hexagonal Ba-Ag-Au compound BaAg2Au3 [P6/mmm, #191]; r2SCAN; formation energy per atom: -0.38 eV per atom
cubic CaCu3Sn4O12 (calcium copper tin oxide) [Im-3, #204]; Boltzmann equation in the hybrid HSE06; mean relative phonon linewidth at 300 K (HSE06): 2.4 %
spinel zinc indate [Fd-3m, #227]; MPB, on r2SCAN with the gap of HSE06; minimum pitch between two waveguides at 532 nm: 954 nm
rhombohedral ZnAlSbTe [R3m, #160]; r2SCAN+rVV10; max. principal κ_L (300 K, BTE, r2SCAN): 16.90 W/(m K)
tetragonal In2TeS4 [I4/m, #87]; HSE06; calculated E_g (direct): 2.71 eV
Ti2ZnN MAX phase; G₀W₀@r2SCAN; τ_e at 2 eV (G₀W₀): 4.5 fs; inelastic mean free path of electrons at 2 eV from one-shot GW: 1.2 nm; inelastic mean free path of electrons at 5 eV from one-shot GW: 0.4 nm; inelastic lifetime τ of 2 eV holes in the G0W0 approximation: 3.2 fs; G0W0 hole inelastic mean free path at 2 eV: 0.85 nm
hexagonal Pd-Bi compound PdBi(10-11) surface [P6_3/mmc, #194]; r2SCAN; E_vac − E_F: 4.40 eV
ilmenite-type zinc metatitanate; PBE0; static dielectric constant κ: 24.7; vs measured: static permittivity 19 (ilmenite, ceramic, microwave, 10 GHz)
tetragonal VBO4 [I-4, #82]; HSE06, without spin-orbit coupling; calculated bandgap of the photodiode absorber: 4.50 eV
orthorhombic La3SbN2 [Cmcm, #63]; r2SCAN; total magnetic moment per atom: 0.00 μB/atom
monoclinic Sm2Dy3Ge4 (samarium dysprosium germanide) [P2_1/c, #14]; r2SCAN; Drude plasma frequency calculated with r2SCAN: 1.93 eV; electrical resistivity of a square nanowire 8 nm wide at 300 K (r2SCAN): 141.2 μΩ·cm; r2SCAN electron-phonon resistivity at 77 K in the Ziman approximation: 35.72 μΩ·cm; τ_Drude (300 K, r2SCAN): 7.3 fs; phonon-limited temperature coefficient of resistivity α (r2SCAN, 300 K): 0.347 % per K; ρ_max/ρ_min over crystal directions: 3.21
orthorhombic Ba4ZnO (barium zinc oxide) [Cmcm, #63]; r2SCAN; largest local moment: 0.25 μB; magnetization: 0.00 T; abs((N_↑ − N_↓)/(N_↑ + N_↓)) at E_F: 0.00 %; ferromagnetic stabilization energy relative to the lowest competing magnetic order: -30 meV per magnetic atom